DFT results

| Crystal | Space group | System | Method | Calculated band gap Eg [eV] | experiment |
|---|---|---|---|---|---|
| monoclinic K3Ta2AsS11 | Cc, no. 9 | r²SCAN-relaxed geometry | evGW0 | 3.5 | optical gap 2.21 eV (powder, electronic absorption spectroscopy) |